First-principles data

* Nb2N (P-31m), O migration by the interstitial mechanism: PBEsol on rescaled r2SCAN geometries (remark: not checked against measurements) E_m in the (001) plane (w/o ZPE) 1.88 eV, ZPE-corrected (001) in-plane migration barrier (ZPE from r2SCAN) 1.86 eV